Calculated properties

An O atom (bonded to 1 In and 2 Ga at 1.85 to 2.10 Å) in a-InGaZnO₄ cooled at a rate of 3 × 10¹² K/s (pristine structure from quench run 2) was studied in r2SCAN with semicore states (remark: such values missed their lab check; a learned potential made the glass), where its ¹⁷O C_Q equals 6.07 MHz.
Within DFT-r2SCAN, an O atom (bonded to 3 In and 1 Ga at 1.97 to 2.17 Å) in amorphous multicomponent oxide with In, Ga and Zn cations in a mole ratio of 2:1:1 (pristine structure from quench run 2) (remark: such values missed their lab check; a learned potential made the glass) is found to have a ¹⁷O C_Q of 2.74 MHz and an EFG tensor asymmetry of 0.87.
An O atom (bonded to 2 In and 1 Ga at 1.84 to 2.22 Å) in amorphous In-Ga-Zn oxide (In:Ga:Zn = 1:1:2) (defect-free, quenched sample 4) was studied in LAK on r2SCAN geometries (remark: such values missed their lab check; a learned potential made the glass), where its ¹⁷O C_Q equals 3.82 MHz.
An O atom (bonded to 3 In and 1 Zn at 2.05 to 2.16 Å) in amorphous multicomponent oxide with In, Ga and Zn cations in a mole ratio of 3:1:2 (pristine structure from quench run 3) was studied in r2SCAN with semicore states (remark: such values missed their lab check; a learned potential made the glass), where its ¹⁷O C_Q equals 2.47 MHz.